Task: estimate the optPBE-vdW result for BaCuGe3 in I4mm.
Answer: formation energy -0.37 eV per atom

Task: estimate the MACE-MPA-0 (machine-learned potential) result for Mg2In2IBr3Cl2 in Fmmm.
Answer: formation energy -1.28 eV per atom

Task: estimate the MACE-MPA-0 (machine-learned potential) result for ordered Mg0.25Zn0.75O in Pmmm.
Answer: formation energy -1.79 eV per atom

Task: estimate the r2SCAN+D3(BJ) result for WMo2S5Se in P3m1.
Answer: formation energy -0.99 eV per atom

Task: estimate the r2SCAN result for FeP2 in Immm (remark: doubtful: it relaxed to a cell whose proportions differ from the given one's by over 8%).
Answer: formation energy -0.06 eV per atom
In experiments on FeP2 (Pnnm), the formation enthalpy is -46 kcal/mol, or -0.665 eV/atom (298 K).

Q: What does LDA give for Rb2PdF2IBr in Pm (remark: doubtful: it includes the strain energy of another functional's geometry)?
A: The formation energy is -1.79 eV per atom.

Task: estimate the RPA@r2SCAN result for Li2TlAsO4 in I-42m.
Answer: formation energy -1.76 eV per atom

Q: What does r2SCAN give for SnSeTe in P6_3mc (remark: doubtful: it includes the strain energy of another functional's geometry)?
A: The formation energy is -0.25 eV per atom.